caesium dichlorobromide (space group No. 166) by HSE06 => bulk modulus 9 GPa
CdIn2Se4 (space group I4/m) by PET-OMAD-S (machine-learned potential) => lowest optical phonon at the zone centre (negative if imaginary) 35.71 cm⁻¹
CrAl (space group No. 221) by r2SCAN (remark: not the ground state; without LO-TO splitting) => highest zone-center phonon frequency 330 cm⁻¹
Ru3AlNi2 (space group No. 156) by HSE06 => lowest optical phonon at the zone centre (negative if imaginary) 83.32 cm⁻¹
KBC (space group P63/mmc) by WC => formation energy 0.19 eV per atom
Hf3TaC (space group Pm-3m) by r2SCAN => lowest optical phonon at the zone centre (negative if imaginary) 99.68 cm⁻¹
MgPt2Ga (space group I4/mmm) by PBEsol => formation energy -0.75 eV per atom
barium pyroarsenate (space group No. 74) by r2SCAN => volume 13.1 Å³ per atom
FeRh2In (space group No. 123) by r2SCAN+SOC => density of states within about 0.2 eV of the Fermi level 0.586 states/eV per atom, largest spin moment on one atom 3.417 μB, largest orbital moment on one atom, in size 0.044 μB
Zr4CdGa (space group No. 97), -2% uniaxial strain along [110] by r2SCAN+SOC => density of states within about 0.2 eV of the Fermi level 1.127 states/eV per atom, energy relative to the unstrained cell 2.373 meV/atom, uniaxial stress, positive in tension -1.470 GPa
Cd2Mg2SSe3 (space group P3m1) by r2SCAN => mean electron effective mass 0.18 electron masses
MgYScIn (space group No. 216) by HSE06 => volume 24.4 Å³ per atom
Ir10CoNi (space group No. 139) by optPBE-vdW => calculated band gap 0.00 eV
Mg3MoW2Rh6 (space group No. 65) by SevenNet-l3i5 (machine-learned potential) (remark: doubtful: it relaxed to a cell whose proportions differ from the given one's by over 8%) => highest zone-centre vibration of the computed cell 306.2 cm⁻¹, energy of mixing from MgWRh2 and MgMoRh2 in the P4/mmm structure -11.30 meV/atom
Nb4CN (space group No. 65) by r2SCAN+D3(BJ)-ATM => calculated band gap 0.00 eV
Rh3ZnGa2 (space group No. 123) by HSE06 => formation energy -0.89 eV per atom